4H-carborundum, Ge<sub>Si</sub>, polytype 4H, site Si_h, charge state 0, N<sub>def</sub> = 1E20 cm^-3 by HSE06 (partly with r2SCAN force constants) + T-matrix and Boltzmann transport (remark: the same calculation in r2SCAN missed its lab check) → average mass-only phonon-defect scattering rate at 2 THz 0.20 ns⁻¹, average mass-only phonon-defect scattering rate at 3 THz 1.3 ns⁻¹, average mass-only phonon-defect scattering rate at 4 THz 5.7 ns⁻¹, average mass-only phonon-defect scattering rate at 6 THz 100 ns⁻¹, average mass-only phonon-defect scattering rate at 8 THz 120 ns⁻¹, average mass-only phonon-defect scattering rate at 12 THz 56 ns⁻¹